First-principles data

- N2TiZr (R-3m): GGA-PBEsol magnetic moment 0.0 μB/atom
- O12Tl6U (R-3), temperature: 300: Boltzmann equation in r2SCAN mean lattice thermal conductivity at 300 K by the Boltzmann equation in r2SCAN 2.40 W/(m K), lattice thermal conductivity in its worst direction at 300 K by the Boltzmann equation in r2SCAN 2.21 W/(m K), ratio of the best direction's lattice thermal conductivity to the worst's at 300 K by the Boltzmann equation in r2SCAN 1.25, mean width of the phonons, as a share of their frequency, in r2SCAN at 300 K 5.3 %, share of the lattice thermal conductivity that is tunnelling between modes in r2SCAN at 300 K 29 %
- AlCl3 (aluminum chloride) (R-3c): HSE06 hybrid DFT calculated band gap 4.7 eV
- BaSr2BiF4 (P4/mmm), (102) surface: r2SCAN meta-GGA work function 2.7 eV
- Nb5BeZn2 (I4/mcm): r2SCAN meta-GGA volume 16 Å³/atom
- AsCV2 MAX phase: r2SCAN, from the Fermi surface mean plasma frequency 4.05 eV
- RbPrSe4 (C2): r2SCAN+rVV10 shear modulus 14 GPa, Young's modulus 36 GPa
- SrSc4O6 (Cmcm): r2SCAN meta-GGA width of the clear window above the lowest plasmon 2.89 eV, width of the hyperbolic range of photon energy 0.69 eV, chroma C* 66, lightness L* 59, redness a* 24, yellowness b* 62
- α-PbO2-type germanium dioxide: GGA-PBEsol formation energy -1.7 eV/atom [experiment: GeO2 (phase not stated): formation enthalpy -538 kJ/mol (298 K)]
- BiLiTe2 (R-3m): r2SCAN+rVV10 volume 29 Å³/atom
- Br2SbSc2 (P-3m1): r2SCAN meta-GGA volume 28 Å³/atom
- LiO2 (R-3m): r2SCAN meta-GGA formation energy -1.0 eV/atom
- Al5GaMgSc (P4/mmm): GGA-PBEsol volume 17 Å³/atom
- Zr2H (Pn-3m): GGA-PBEsol magnetic moment 0.0 μB/atom
- BiO3Tm (R-3): r2SCAN meta-GGA (remark: 4f moments left out) magnetic moment 0.0 μB/atom
- CoH6Mg2 (P63mc): r2SCAN meta-GGA density 2.86 g/cm³, energy above competing phases 69 meV/atom, cohesive energy 2.66 eV/atom, states at Fermi level 0.17 per eV per atom